First-principles data

- A15 AlMo₃, Ga substituting for Mo, on 1 of 24 sublattice sites: HSEsol density of states within about 0.4 eV of the Fermi level 0.369 states/eV per atom
- HfCu₂P₂ (P3̄m1, trigonal): r²SCAN+D3(BJ) density of states within about 0.4 eV of the Fermi level 0.129 states/eV per atom